Simulation summary

Within DFT-r2SCAN, CdBaO2 (Pnma, No. 62) is found to have a theoretical density of 6.91 g/cm³, an E_compound − E_competing phases of -41 meV/atom and a cohesive energy E_c of 4.25 eV/atom.
AuZr5N3 (P4/mmm) was studied in DFT-r2SCAN, where its theoretical density equals 8.51 g/cm³, its E_compound − E_competing phases equals 48 meV/atom, its cohesive energy E_c equals 6.59 eV/atom and its electronic density of states at the Fermi level N(E_F) equals 0.32 per eV per atom.
PbSi2O5 (Pmn21) was studied in r2SCAN+rVV10, where its theoretical density equals 4.99 g/cm³, its E_compound − E_competing phases equals 46 meV/atom and its cohesive energy E_c equals 5.98 eV/atom.
Within r2SCAN+rVV10, rhombohedral LaOF (R-3m) is found to have a theoretical density of 6.10 g/cm³, an E_compound − E_competing phases of -54 meV/atom and a cohesive energy E_c of 6.86 eV/atom. Experiment gives LaOF (phase not stated) a density of 6.02 g/cm³.
LaF3 (P63/mmc, No. 194) was studied in DFT-r2SCAN, where its theoretical density equals 5.92 g/cm³ and its cohesive energy E_c equals 6.13 eV/atom. In the lab, LaF3 (P-3c1) shows a cohesive energy of 6.13 eV per atom (heats of formation). In the lab, LaF3 (phase not stated) shows a density of 5.981 g/cm³ (single crystal, 111 K).
Within r2SCAN+rVV10, Cs3Cu5O4 (C2/m) is found to have a theoretical density of 4.73 g/cm³, an E_compound − E_competing phases of -4 meV/atom and a cohesive energy E_c of 3.82 eV/atom.
Within r2SCAN+D4, α-TiNI (Pmmn) is found to have a theoretical density of 4.96 g/cm³.
Si2ON2 (Cmc21, No. 36) was studied in DFT-r2SCAN, where its theoretical density equals 2.80 g/cm³, its E_compound − E_competing phases equals -26 meV/atom and its cohesive energy E_c equals 6.18 eV/atom. As measured, it has a density of 2.84 g/cm³ (sinoite).
Within DFT-r2SCAN, Ir2LaAs2 (P4/nmm, No. 129) is found to have a theoretical density of 11.97 g/cm³, an E_compound − E_competing phases of 3 meV/atom, a cohesive energy E_c of 5.67 eV/atom and an electronic density of states at the Fermi level N(E_F) of 0.47 per eV per atom.
Within DFT-r2SCAN, KRbGe2O3 (R-3m, No. 166) is found to have a theoretical density of 3.80 g/cm³ and a cohesive energy E_c of 4.13 eV/atom.
Within r2SCAN+rVV10, Na3BO3 (P21/c) is found to have a theoretical density of 2.72 g/cm³, an E_compound − E_competing phases of 21 meV/atom and a cohesive energy E_c of 4.75 eV/atom.
CsTl2I3 (Immm) was studied in r2SCAN+rVV10, where its theoretical density equals 5.38 g/cm³, its E_compound − E_competing phases equals 79 meV/atom and its cohesive energy E_c equals 2.64 eV/atom.
W2AlLiO8 (C2/c, No. 15) was studied in DFT-r2SCAN, where its theoretical density equals 7.09 g/cm³ and its cohesive energy E_c equals 6.22 eV/atom.
HgCs2F4 (I4/mmm, No. 139) was studied in DFT-r2SCAN, where its theoretical density equals 5.73 g/cm³ and its E_compound − E_competing phases equals -10 meV/atom.
Within r2SCAN+rVV10, MgSeO3 (R-3, No. 148) is found to have a theoretical density of 3.88 g/cm³, an E_compound − E_competing phases of 31 meV/atom and a cohesive energy E_c of 4.40 eV/atom.
Heusler AlVNi2 was studied in DFT-r2SCAN, where its theoretical density equals 6.83 g/cm³, its E_compound − E_competing phases equals 40 meV/atom, its cohesive energy E_c equals 4.79 eV/atom and its electronic density of states at the Fermi level N(E_F) equals 0.76 per eV per atom.
Sn2Pt5Pd (I4mm, No. 107) was studied in DFT-r2SCAN, where its theoretical density equals 16.86 g/cm³, its E_compound − E_competing phases equals 0 meV/atom, its cohesive energy E_c equals 5.30 eV/atom and its electronic density of states at the Fermi level N(E_F) equals 0.26 per eV per atom.
Within DFT-r2SCAN, PdLaGe (I41md, No. 109) is found to have a theoretical density of 7.60 g/cm³, an E_compound − E_competing phases of 7 meV/atom, a cohesive energy E_c of 4.98 eV/atom and an electronic density of states at the Fermi level N(E_F) of 0.55 per eV per atom.
Within r2SCAN+rVV10, Pb(HF2)F (P21/m) is found to have a theoretical density of 6.30 g/cm³, an E_compound − E_competing phases of 39 meV/atom and a cohesive energy E_c of 3.84 eV/atom.
Within DFT-r2SCAN, WB3 (C2/m, No. 12) is found to have a theoretical density of 9.88 g/cm³, an E_compound − E_competing phases of 139 meV/atom, a cohesive energy E_c of 6.81 eV/atom and an electronic density of states at the Fermi level N(E_F) of 0.12 per eV per atom.
Within DFT-r2SCAN, Li2ZrN2 (P-3m1) is found to have a theoretical density of 4.38 g/cm³, an E_compound − E_competing phases of -114 meV/atom and a cohesive energy E_c of 5.00 eV/atom.
TbNiSb2 (P4/nmm) was studied in DFT-r2SCAN, where its theoretical density equals 8.59 g/cm³, its E_compound − E_competing phases equals 61 meV/atom and its electronic density of states at the Fermi level N(E_F) equals 0.57 per eV per atom.
SnReMo3Nb (Cmcm, No. 63) was studied in DFT-r2SCAN, where its theoretical density equals 10.85 g/cm³, its cohesive energy E_c equals 5.69 eV/atom and its electronic density of states at the Fermi level N(E_F) equals 0.836 per eV per atom.
Within DFT-r2SCAN, Ru2Y (Fd-3m, No. 227) is found to have a theoretical density of 9.13 g/cm³, an E_compound − E_competing phases of 28 meV/atom, a cohesive energy E_c of 5.86 eV/atom and an electronic density of states at the Fermi level N(E_F) of 0.88 per eV per atom.